Simulation summary

Formula	Space group	Method	Remark	Surface energy γ [J m-2]
rhombohedral Al3Ga5PdO14(11-23) surface	R3	r2SCAN meta-GGA	-	1.3
monoclinic RhBe11Se12(001) surface	C2	r2SCAN meta-GGA	perhaps lowered by a distortion	0.3